Simulation summary

compound; system; theory; remark; result
hydroxylated α-cristobalite SiO2(101) with 4.9 single silanols per nm²; "reaction Hf-O-H* + SiH(NMe2)3 → Hf-O-SiH(NMe2)2* + HNMe2 (next cycle's ligand exchange; following O-H* + HfCl4 → O-HfCl3* + HCl and then O-HfCl3* + H2O → O-HfCl2(OH)* + HCl and then O-HfCl2(OH)* + H2O → O-HfCl(OH)2* + HCl and then O-HfCl(OH)2* + H2O → O-Hf(OH)3* + HCl; the grafted Hf is bonded to one O and one OH of the surface), 1.63 nm² simulation cell"; r²SCAN+rVV10; -; "ΔZPE‡ (transition state minus adsorbed state) 0.00 eV; zero-point vibrational energy (ZPVE) correction to the TS energy, relative to the separated reactants 0.02 eV; ZPE contribution to the adsorption energy of the precursor state before reaction 0.02 eV; zero-point vibrational energy (ZPVE) correction to the reaction energy between separated reactants and separated products 0.00 eV"
otherwise hydrogen-terminated Si(110) surface; reaction BH3(g) → BH2* + H* (dissociative adsorption) at two bonded surface atoms (bare Si and bare Si), 1.25 nm² simulation cell; r²SCAN+rVV10; the saddle covers only a later part of the step; "ZPE correction to E_a (initial state of the path as reference) -0.04 eV; zero-point vibrational energy (ZPVE) correction to the TS energy, relative to the separated reactants 0.07 eV"